Calculated properties

Q: What does GGA-PBEsol give for Cs₂SrOsO₆ [Fm3̄m, No. 225]?
A: The computed smallest direct gap is 1.192 eV.

Task: estimate the r²SCAN result for LiZnPO₄ [I4̄, No. 82].
Answer: formation energy -2.37 eV per atom

Task: estimate the HSE result for InTi₂C [R3m, No. 160] (same cell size and shape as MgTi₂C) (remark: without LO-TO splitting).
Answer: highest zone-center phonon 651 cm⁻¹

Task: estimate the r2SCAN+SOC result for FePtP [P4/nmm, No. 129].
Answer: density of states within about 0.2 eV of the Fermi level 0.707 states/eV per atom

Task: estimate the r2SCAN+SOC result for Mg₂ScPd₂ [C2/m, No. 12].
Answer: volume 17.6 Å³ per atom

Task: estimate the WC result for Ca₂MgNP [P4/mmm, No. 123].
Answer: volume 18.4 Å³ per atom

Q: What does AM05 give for Nb₂VCN₂ [Amm2, No. 38]?
A: The density of states within about 0.4 eV of the Fermi level is 0.475 states/eV per atom.

Q: What does r²SCAN give for RbFeSe₂ [C2/c, No. 15] (+0.8% isotropic strain within the (010) plane)?
A: The highest zone-centre vibration of the computed cell is 297.0 cm⁻¹, the largest spin moment on one atom is 3.445 μB, the energy relative to the unstrained cell is 0.565 meV/atom and the mean in-plane stress, positive in tension is 0.366 GPa.
Experimentally, unstrained RbFeSe2 (C2/c) has an ordered moment of 2.66 μB (for Fe, moment perpendicular to chain).